{"formula": "a free-standing (100) film of 6 cation layers cut from polar orthorhombic (Pca21) Hf0.5Zr0.5O2", "case": "polar axis c, Hf and Zr in alternate planes, with 2 HF taken up on each face per 26 Å² cell", "xc": "PBEsol on r2SCAN+rVV10 geometries", "remark": "not checked against measurements", "surface energy γ (mean of both faces, relative to the crystal and free HF at 0 K) [J/m2]": -0.82, "relative energy ΔE taking the bulk m-phase (P21/c) and isolated HF at 0 K as zero [meV per cation]": -161.5, "parent bulk phase energy with the monoclinic (P21/c) bulk set to zero [meV per cation]": 55.2, "integral adsorption energy per HF, starting from the uncovered film (negative for exothermic uptake) [eV]": -1.879}
{"formula": "wurtzite ZnO with Si on 4.17% of the cation sites and compensating vacancies on 4.17% of the cation sites", "case": "stress-free, one quasi-random Zn44Si2O48 cell, single domain", "xc": "LDA", "remark": "the same calculation in r2SCAN+rVV10 missed its lab check", "piezo coefficient d33 [pm/V]": 11.7, "piezo coefficient d31 [pm/V]": -6.1, "piezo coefficient d15 [pm/V]": -14.0, "effective piezoelectric coefficient d33,f of a clamped film along c [pm/V]": 5.87}
{"formula": "nitrogen substituting for oxygen in amorphous indium gallium oxide with In:Ga = 1:1", "case": "fourfold O site in the pristine host, with Ga at 2.02 Å and In at 2.09, 2.17 and 2.33 Å", "xc": "r2SCAN", "remark": "a learned potential made the glass; not checked against measurements, and a related check on crystals missed; one site in one model", "O vacancy filling energy relative to ½N₂ (q = 0 empty, q = -1 filled, E_F at the CBM, negative if exothermic) [eV]": -0.06, "O vacancy filling energy relative to ½N₂ (q = +2 empty, q = -1 filled, E_F at the CBM, negative if exothermic) [eV]": -1.13}
{"formula": "monoclinic (P21/c) ZrO2 with Si on 12.5% of the cation sites, with the dopants filling adjacent cation planes in turn, normal to the polar phase's c axis", "case": "stress-free, Zr28Si4O64 cell", "xc": "PBEsol", "remark": "not checked against measurements; the monoclinic phase is strongly distorted", "calculated VBM–CBM gap (counting any defect levels) [eV]": 3.59}
{"formula": "gaseous pyridazine", "xc": "r2SCAN-D4//ωB97X-D3(BJ)", "adiabatic ionization potential [eV]": 8.33}
{"formula": "amorphous Ta2O5 with 4.7 OH per nm²", "case": "reaction O-[C4H12NSi]* + Ru(EtCp)2 → O-Ru(EtCp)* + [C4H12NSi]EtCp (Ru(EtCp)2 = bis(ethylcyclopentadienyl)ruthenium) at a full inhibitor layer of bis(dimethylamino)dimethylsilane (bound by SiMe2(NMe2)2 + H* → SiC4H12N* + C2H7N; 3.1 per nm²), less one molecule per cell,, 1.27 nm² cell", "xc": "r2SCAN+rVV10", "remark": "not checked against measurements; from a constrained structure, not a true saddle; one patch of a glass that a learned potential made; the slab has a lower form", "transition-state energy referenced to the reactants at infinite separation [eV]": 4.22, "reaction barrier from the adsorbed state [eV]": 4.97}
{"formula": "oxygen interstitial (O_i) in a-InGaZnO₄ quenched at a rate of 270 K/ps", "case": "at a site where it rests at charge 0 as a peroxide ion, with O bonded to Zn at 1.94 Å, Zn at 1.98 Å, and O bonded to Zn at 1.93 Å, In at 2.15 Å, Fermi level at the conduction band minimum, against ½O2", "xc": "r2SCAN", "remark": "a learned potential made the glass; not checked against measurements, and a related check on crystals missed; a single hole may be bound too weakly; one site in one model", "E_f (q = -1) [eV]": 0.32}
{"formula": "amorphous In-Ga-Zn-O (In:Ga:Zn = 2:1:3)", "case": "Zn atom (bonded to 4 O; 3.34 Å from the defect) at an O vacancy holding one H (charge -1; as H on metal; the missing O was bonded to 1 In, 2 Ga and 1 Zn; nearest metals Ga at 1.3 Å, In at 1.7 Å, Zn at 2.7 Å, Ga at 3.1 Å and Zn at 3.3 Å)", "xc": "LAK on r2SCAN geometries", "remark": "such values missed their lab check; a learned potential made the glass; metals trap two of the electrons, and in HSE06 such forms are almost never as stable as charge +1", "⁶⁷Zn quadrupole coupling constant (C_Q) [MHz]": 16.3}
{"formula": "gaseous Pd(MeCp)2", "xc": "PBE0-D3(BJ)", "remark": "a ground state's spin is unsure", "electric dipole moment [D]": 0.73, "energy of the highest-lying occupied molecular orbital [eV]": -4.43, "calculated HOMO/LUMO gap, ΔE_H-L [eV]": 2.74, "zero-point vibrational correction [kJ mol⁻¹]": 578.8, "standard molar entropy at 298 K [J/(mol K)]": 497, "harmonic frequency of the strongest IR band [cm⁻¹]": 767}
{"formula": "amorphous In-Ga oxide (In:Ga = 2:1)", "case": "In atom (bonded to 6 O; to 7 O without the defect; 2.65 Å from the defect) at interstitial H (charge -1; as a hydroxyl; nearest metals Ga at 2.4 Å, In at 2.6 Å, In at 2.6 Å, Ga at 2.8 Å and In at 2.9 Å)", "xc": "LAK on r2SCAN geometries", "remark": "such values missed their lab check, which had only other elements; a learned potential made the glass; metals trap two of the electrons, and in HSE06 such forms are almost never as stable as charge +1", "¹¹⁵In NQCC (C_Q) [MHz]": 218}
{"formula": "clean (100) surface of TiN", "case": "C atom (bonded to 2 O and C, and to N of the surface) of intact adsorbed tBuCOOH, adsorption density 0.86 nm⁻²", "xc": "RPBE ΔSCF on r2SCAN+rVV10 geometries", "remark": "not checked against measurements; at best metastable, as a reacted form is lower; the hole is probably overscreened in this small cell", "core-level C 1s binding-energy shift (relative to C bonded to 2 O and C in gaseous tBuCOOH, after adding the adsorbate-free surface's work function) [eV]": -3.31}
{"formula": "reaction tmeda* + O* → CH3N(CH3)CH2CHN(CH3)CH3* + OH* on Ni(111)", "case": "tmeda: tetramethylethylenediamine", "xc": "r2SCAN+rVV10//rev-vdW-DF2", "remark": "the same calculation in rev-vdW-DF2 missed its lab check", "energy barrier measured from the isolated adsorbed reactants [eV]": 1.22}
{"formula": "B in an interstitial site of the Σ3 (111)[11̄0] symmetrical tilt boundary in CsCl-structured NiAl", "case": "most stable interstitial segregation site, A = 0.57 nm² per solute atom", "xc": "r2SCAN", "remark": "not checked against measurements", "energy change on segregation from an interstitial site in bulk NiAl (negative if energetically favourable) [eV]": -1.51}
{"formula": "bare tantalum(110)", "case": "HfCl4 adsorbed, supercell area 1.23 nm², p_gas = 10 Pa", "xc": "transition-state theory on rev-vdW-DF2//r2SCAN+rVV10", "remark": "this method missed its lab check on desorption", "common logarithm of the fraction of sites occupied by the intact molecule at equilibrium at 250 °C, disregarding reactions": 0.0}
{"formula": "HCl/α-Al₂O₃(0001) adsorption system (15.3 molecules nm⁻², initially clean surface)", "case": "reaction HCl(g) → HCl(surface, split or whole), 1.37 nm^2 surface supercell", "xc": "HSE06//r2SCAN+rVV10", "remark": "not checked against measurements; a rebuilt layer, which a real surface needn't reach", "mean differential reaction energy over the range from zero to this coverage [eV]": -0.51, "average reaction energy from 10.2 per nm² to this coverage [eV]": 0.54}
{"formula": "otherwise clean Si(001)-(2×1) with rebonded SB step edges", "case": "reaction CH3* + H* → CH4(g) (recombinative desorption) at two neighbouring rebonded atoms at a step's foot (Si-CH3 and Ge-H), periodic surface cell, 4.73 nm²", "xc": "RPBE//r2SCAN+rVV10", "remark": "r2SCAN+rVV10 missed its lab check on barriers; its electronic state is in doubt; other bonds change too; the steps were kept buckled, though a level form with spins is lower in some methods", "reverse reaction barrier relative to the adsorbed product state [eV]": 1.59}